First-principles data

titanium trialuminide (space group I4/mmm), one P atom captured by the Al monovacancy, lowest-energy Al site by RPBE on rescaled r2SCAN geometries (remark: not checked against measurements) => log10 of the vacancies per host atom needed to trap half of the P (100 °C) -57.2, log10 of the vacancies per host atom needed to trap half of the P (400 °C) -32.0, log10 of the vacancies per host atom needed to trap half of the P (800 °C) -20.3